Simulation summary

BiI3-type vanadium(III) bromide
functional: r²SCAN+rVV10
exfoliation energy: 13.3 meV/Å²
exfoliation energy without the dispersion term: 2.3 meV/Å²

BiScTe3 in R3m, no. 160
functional: vdW-DF-cx
exfoliation energy: 27.0 meV/Å²

1T-iridium ditelluride
functional: r²SCAN+rVV10
exfoliation energy: 47.0 meV/Å²
exfoliation energy without the dispersion term: 27.47 meV/Å²

CuI3 in P2/c, no. 13
functional: r²SCAN+rVV10
exfoliation energy: 15.3 meV/Å²

VW2O8 in C2/m, no. 12
functional: r²SCAN+rVV10
exfoliation energy: 38.5 meV/Å²
exfoliation energy without the dispersion term: 22.3 meV/Å²

TiVSe4 in P2/m, no. 10
functional: r²SCAN+rVV10
exfoliation energy: 22.52 meV/Å²

AuNb2Se6 in C2/m, no. 12
functional: r²SCAN+rVV10
exfoliation energy: 22.8 meV/Å²
exfoliation energy without the dispersion term: 5.34 meV/Å²

La3N2 in P-3m1, no. 164
functional: r²SCAN+D4
exfoliation energy: 85.0 meV/Å²
exfoliation energy without the dispersion term: 76.41 meV/Å²

stibioclaudetite (SbAsO3) in P21/c, no. 14
functional: r²SCAN+D4
exfoliation energy: 21.0 meV/Å²
depth of a free layer's highest filled level below the vacuum's: 6.246 eV
net moment of a free layer: 0 μB per nm²
computed excess of a free layer's least direct gap over its band gap: 0.12 eV
computed excess of a free layer's band gap over the crystal's: 0.66 eV

NiS2O6F2 in R-3, no. 148
functional: r²SCAN+U+rVV10
exfoliation energy: 12.6 meV/Å²

orthorhombic GeS in Pnma
functional: r²SCAN+D4
exfoliation energy: 26.9 meV/Å²

Ti2PTe2 in R-3m
functional: r²SCAN+D4
exfoliation energy: 18.11 meV/Å²